{"formula": "monoclinic YOF", "sg": "P21/c, no. 14", "case": "for T = 300 K", "xc": "r²SCAN", "frequency ω at which the normalized cumulative κ_L reaches 50% [cm⁻¹]": 90, "frequency ω at which the normalized cumulative κ_L reaches 90% [cm⁻¹]": 338}
{"formula": "orthorhombic SrYGa3O7", "sg": "Cmm2, no. 35", "case": "holes", "xc": "HSE06+SOC", "maximum power factor per unit relaxation time (PF/τ) at room temperature [×10¹⁰ W/(m K² s)]": 12, "maximum power factor per unit relaxation time (PF/τ) at 600 K [×10¹⁰ W/(m K² s)]": 14, "maximum power factor per unit relaxation time (PF/τ) at 900 K [×10¹⁰ W/(m K² s)]": 15}